Mn on Mo's site beside a vacancy of Te in free-standing monolayer 2H-MoTe2 by HSE06 (remark: such sites, shapes and spins missed their lab check) → distance from the Mn atom to its nearest neighbour, Te (charge +1) 2.61 Å, Bader charge of the Mn atom (charge +1) 0.76 e, distance from the Mn atom to its nearest neighbour, Te (charge 0) 2.65 Å, Bader charge of the Mn atom (charge 0) 0.81 e, distance from the Mn atom to its nearest neighbour, Te (charge -1) 2.60 Å, Bader charge of the Mn atom (charge -1) 0.76 e
cubic Mg3CdTe4 (P-43m, cubic), Mn_Cd center, ordered phase of the alloy by r2SCAN+rVV10 → distance from the Mn atom to its nearest neighbour, Te (charge 0) 2.75 Å, displacement of the Mn atom from the lattice site (charge 0) 0.00 Å